Computed values

1. Zr6CoIn2 intermetallic [#189]: r2SCAN meta-GGA distance between the nearest zirconium and cobalt atoms 2.58 Å, distance between the nearest zirconium and indium atoms 3.03 Å
2. Li3CrV4O8 [C2/m]: r2SCAN+U distance between the nearest chromium and oxygen atoms 2.00 Å, distance between the nearest vanadium and oxygen atoms 2.04 Å, distance between the nearest lithium and oxygen atoms 2.11 Å